Crystal & Case & Method & Remark & Result \\
\hline
surface of dried amorphous SiO$_2$, with exposed Si atoms under strain and 1.4 free OH per square nanometre & C atom (bonded to 3 H and O; one of 4 alike) of intact adsorbed Hf(OMe)4, surface concentration Γ = 0.69 nm⁻² & HSE06 ΔSCF on r²SCAN+rVV10 geometries & not checked against measurements; one small patch, and a learned potential made the glass; the surface is metastable, as it has a lower form; at best metastable, as a reacted form is lower & C 1s XPS chemical shift from C bound to 3 H and one O in gas-phase hafnium(IV) methoxide 0.82 eV \\
Ru(0001)-p(2×2)-O (θ = 1/4, hcp sites) & C atom (in CH3; bonded to 3 H, and to 3 Ru of the surface) of reacted AlMe3 (split into C2H6Al (on O and Ru) and CH3 (on Ru)), surface concentration Γ = 0.99 nm⁻² & RPBE ΔSCF on r²SCAN+rVV10 geometries & not checked against measurements; other products may be lower & C 1s CLS (reference: C bonded to 3 H and Al in TMAl gas, WF of the adsorbate-free surface added) -0.49 eV \\
bare α-Al2O3(0001) & C atom (in CH3In; bonded to 3 H and In) of reacted InMe3 (split into CH3In (on O) and 2 × CH3 (on Al)), coverage 0.73 per nm² & r²SCAN ΔSCF on r²SCAN+rVV10 geometries & not checked against measurements; other products may be lower & chemical shift ΔE$_b$ of the C 1s core level relative to C with 3 H and one In as bonded neighbours in an isolated In(CH3)3 molecule -0.15 eV; initial-state part of the C 1s shift (relative to C bonded to 3 H and In in gaseous InMe3) 0.80 eV; final-state (screening) part of the C 1s shift (relative to C bonded to 3 H and In in gaseous InMe3) -0.95 eV \\
H–Si(100)(2×1) with one Si–H bond per dimer atom & C atom (in C5H5Co; bonded to H, 2 C and Co; one of 5 alike) of the adsorbed product of the step Si-H* + CoCp2 → Si-Co(C5H5)* + CpH, surface concentration Γ = 0.85 nm⁻² & r²SCAN ΔSCF on r²SCAN+rVV10 geometries & not checked against measurements; the product may have lower forms; less sure, as electrons probably drifted into a level that the hole pulls down & C 1s binding energy shift relative to C bonded to 4 H in gas-phase CH$_4$ -1.44 eV; screening contribution to the C 1s binding energy shift with respect to C bound to 4 H atoms in gaseous CH$_4$ -3.36 eV \\
pristine Mo(110) & C atom (in C4H4S; bonded to H, C and S, and to Mo of the surface) of reacted thiophene (rearranged), surface concentration Γ = 0.89 nm⁻² & r²SCAN ΔSCF on r²SCAN+rVV10 geometries & not checked against measurements; other products may be lower & core-level C 1s binding-energy shift (relative to C bonded to H, C and S in gaseous thiophene, after adding the adsorbate-free surface's work function) -2.08 eV; initial-state part of the C 1s shift (relative to C bonded to H, C and S in gaseous thiophene, after adding the adsorbate-free surface's work function) 0.95 eV; final-state (screening) part of the C 1s shift (relative to C bonded to H, C and S in gaseous thiophene, after adding the adsorbate-free surface's work function) -3.03 eV \\
hydroxylated monoclinic HfO2(-111), with 2.3 terminal OH and 2.3 bridging OH per nm² & C atom (in C3H5O2; bonded to 2 H and 2 C) of reacted EtCOOH (split into C3H5O2 (on Hf) and H (on O)), coverage 0.76 per nm² & r²SCAN ΔSCF on r²SCAN+rVV10 geometries & not checked against measurements; other products may be lower & core-level C 1s binding-energy shift (relative to C bonded to 2 H and 2 C in gaseous EtCOOH) -0.84 eV; initial-state part of the C 1s shift (relative to C bonded to 2 H and 2 C in gaseous EtCOOH) 0.29 eV; final-state (screening) part of the C 1s shift (relative to C bonded to 2 H and 2 C in gaseous EtCOOH) -1.13 eV \\
bare, unpassivated amorphous InGaZnO$_4$ & C atom (bonded to 2 H, C and Zn, and to Zn of the surface) of intact adsorbed ZnEt2, surface concentration Γ = 0.86 nm⁻² & HSE06 ΔSCF on r²SCAN+rVV10 geometries & not checked against measurements; one small patch, and a learned potential made the glass; at best metastable, as a reacted form is lower & core-level C 1s binding-energy shift (relative to C bonded to 2 H, C and Zn in gaseous ZnEt2) 0.92 eV \\
SiO$_2$/4H-SiC(11-20) system with nitrogen incorporation & C atom (bonded to 1 H at 1.08 Å and 3 Si at 1.85 to 1.89 Å; bonded to the added H; 2.2 Å into the 4H-SiC from the interface) at a Si vacancy with added 4 H (charge 0; 1.9 Å into the 4H-SiC from the interface) in a stack & PBEsol ΔSCF on HSE06 geometries & atoms' shifts narrowly missed their lab check; one small model of the interface & C 1s BE shift (reference: mean peak position inside defect-free 4H-SiC) 0.08 eV; initial-state C 1s CLS vs. the mean line of the defect-free 4H-SiC interior -0.30 eV; total minus initial-state C 1s core-level shift, both referenced to the mean line inside defect-free 4H-SiC 0.38 eV \\
bare TiN(100) & C atom (bonded to 3 H and N; one of 3 alike) of intact adsorbed NMe3, coverage 0.86 per nm² & PBEsol ΔSCF on r²SCAN+rVV10 geometries & not checked against measurements; the hole is probably overscreened in this small cell & core-level C 1s binding-energy shift (relative to C bonded to 3 H and N in gaseous NMe3, after adding the adsorbate-free surface's work function) -1.50 eV \\
adsorbate-free β-Si$_3$N$_4$(0001) & C atom (in C2H3O; bonded to 3 H and C) of reacted acetic acid (split into C2H3O (on N and Si) and OH (on Si)), surface concentration Γ = 0.67 nm⁻² & PBEsol ΔSCF on r²SCAN+rVV10 geometries & not checked against measurements; the surface is metastable, as it has a lower form; other products may be lower & BE(C 1s) − BE(C 1s, C bonded to 3 H and C in AcOH gas) -0.39 eV \\